First-principles data

crystal; space group; system; functional; remark; result; experiment
tetragonal AgLaCuGa2; I-4m2; constrained to the MgLaCuGa2 lattice; r2SCAN; -; "avg. NN distance r_NN 2.734 angstrom; average distance from the Ag site to its 4 nearest neighbors 2.586 angstrom"; -
cubic KNaTa2O6; Fm-3m; -3% isotropic strain within the (001) plane; HSE06; -; "calculated smallest direct gap 3.707 eV; elastic strain energy 42.43 meV atom⁻¹; mean in-plane stress σ_∥ (positive = tensile) -19.14 GPa"; -
Zr2CSn MAX phase; -; -; PBEsol; -; "theoretical density 7.390 g cm⁻³; avg. NN distance r_NN 2.490 angstrom; a 3.339 angstrom; unit cell dimension c 14.57 angstrom; average distance from the Zr site to its 3 nearest neighbors 2.294 angstrom"; density 7.16 g/cm³ (211 MAX phase, theoretical density from lattice parameters), a = 3.358, c = 14.57 Å (211 MAX phase)
tetragonal NaAlSnTe4; I-4; -; PBEsol; doubtful; static relative permittivity 11; -